## Al2SiO5 on (0001) GaN, N atom (bonded to 3 Ga at 1.93 to 1.95 Å and 1 Ge at 2.03 Å; bonded to the added Ge; 1.6 Å into the GaN from the interface at the Ga face (0001) of GaN) at a Ga dangling bond (backed by three N) with Ge in place of the Ga (charge 0; 0.6 Å into the GaN from the interface at the Ga face (0001) of GaN) in a stack
PBEsol ΔSCF on HSE06 geometries results
remark: atoms' shifts narrowly missed their lab check; one small model of the interface
change in the same atom's N 1s binding energy on introducing the defect: 0.00 eV
N 1s binding-energy shift excluding final-state screening, vs. the same atom with no defect: 0.15 eV
final-state (screening) contribution to the N 1s binding energy shift relative to the same atom in the defect-free structure: -0.15 eV